polar orthorhombic (Pca21) Hf0.5Zr0.5O2 with Ba on 3.12% of the cation sites and compensating vacancies on 1.56% of the O sites, clamped to the polar phase's (111) plane at +1% biaxial strain, in its own lowest orientation, one quasi-random Zr16Hf15BaO63 cell
functional: r²SCAN+rVV10
remark: not checked against measurements
energy relative to the polar Pca21 film: 0.0 meV per formula unit

Y-doped tetragonal (P42/nmc) HfO2 with Y on 6.25% of cation sites and compensating vacancies on 1.56% of O sites, +2% biaxial strain relative to the polar phase's (111) plane, lowest-energy orientation for this phase, one Hf30Y2O63 SQS cell
functional: r²SCAN
remark: the same calculation in r2SCAN+rVV10 missed its lab check; the tetragonal cell is distorted, and is tetragonal only on average
energy relative to the polar Pca21 film: 13.2 meV per formula unit